Au2BiNa4P in Amm2, No. 38 by r2SCAN meta-GGA -> electron effective mass mn* (density of states) 0.46 m_0, CB effective density of states at 300 K 7.8e+18 per cm³, splitting between the lowest and second-lowest conduction bands 0.33 eV, mh 0.36 m_0, mh* (DOS) 1.4 m_0, effective density of states at the valence band edge at 300 K 3.9e+19 per cm³
AgCuS2 in Pmmm, No. 47 by r2SCAN meta-GGA -> optical dielectric constant (real part, 633 nm) 1.1, imaginary permittivity ε″ at 633 nm 7.8
Nb2TaTi in P4/mmm, No. 123 by r2SCAN meta-GGA -> modulus of the tantalum nuclear quadrupole coupling e²Qq/h 171 MHz, max. NQR freq. (Ta) 36.6 MHz, principal component of the electric field gradient at the niobium site -0.29 ×10²¹ V/m², η of the EFG at Nb 0.00, modulus of the niobium nuclear quadrupole coupling e²Qq/h 2.21 MHz, max. NQR freq. (Nb) 0.368 MHz
N2SSe2Y4 in C2/m, No. 12 by r2SCAN meta-GGA -> energy separation between the two highest valence bands 0.45 eV
AsBaBiO5 in P-1, No. 2 by r2SCAN meta-GGA -> elastic modulus c11 57.2 GPa, elastic modulus c12 26.4 GPa, elastic modulus c13 22.1 GPa, elastic modulus c22 98.8 GPa, elastic modulus c23 16.1 GPa, elastic modulus c33 70.4 GPa
Ag5Au2Ca4 in P2/m, No. 10 by r2SCAN meta-GGA -> worst-axis ρ0λ 21.0 ×10⁻¹⁶ Ω m²
AlCa2Ni7P3 in I-4m2, No. 119 by r2SCAN meta-GGA -> N(EF) 0.48 per eV per atom
CoFr4O4 in C2/m, No. 12 by r²SCAN+U+rVV10 -> energy above the ground-state hull 74 meV per atom, mass per unit volume 7.67 g/cm3, formation energy E_f calculated with spin–orbit coupling (SOC) -1.266 eV per atom
B4FeV in P6/mmm, No. 191 by r2SCAN meta-GGA -> interband imaginary permittivity ε″ at 0.5 eV 69, interband imaginary permittivity ε″ at 0.75 eV 51, interband imaginary permittivity ε″ at 1 eV 46, interband imaginary permittivity ε″ at 1.25 eV 49, interband imaginary permittivity ε″ at 1.5 eV 41, interband imaginary permittivity ε″ at 2 eV 30
CrP2V in P-3m1, No. 164 by r2SCAN meta-GGA -> 3d-projected local density of states at the Fermi level per eV per vanadium atom 0.26, 3d-projected local density of states at the Fermi level per eV per chromium atom 0.21, 3p-projected local density of states at the Fermi level per eV per phosphorus atom 0.056
GaMg2Rh4Sn in P4/mmm, No. 123 by r2SCAN meta-GGA -> modulus of elasticity in shear 92.3 GPa, Young's modulus 234 GPa, lateral contraction ratio ν 0.27, mass per unit volume 9.17 g/cm3, modulus of hydrostatic compression 170 GPa, universal elastic anisotropy index 0.05
O2Se in Cc, No. 9 by r²SCAN+rVV10 -> energy above the ground-state hull 59 meV per atom, energy of cohesion 3.49 eV per atom, mass per unit volume 3.97 g/cm3 [measured: O2Se (selenolite, tetragonal, P42/mbc): density 4.161 g/cm³ (299 K, X-ray diffraction)]
B2Fe2K2O7 in P321, No. 150 by r²SCAN+U -> calculated band gap 3.34 eV
Tl4V2O7 in P-3m1 by GW (G0W0 from r²SCAN) -> calculated Eg^dir 4.14 eV, quasiparticle weight at the valence band maximum 0.79, renormalisation factor Z at the conduction-band minimum 0.81, calculated band gap with SOC 3.89 eV, calculated lowest direct energy gap with spin–orbit effects 3.93 eV
AlAuZr2 in P4/mmm, No. 123 by r2SCAN meta-GGA -> DOS at EF with SOC 0.85 per eV per atom
CsGdO8W2 in P-3m1, No. 164 by r2SCAN meta-GGA -> electron effective mass m* 1.30 m_0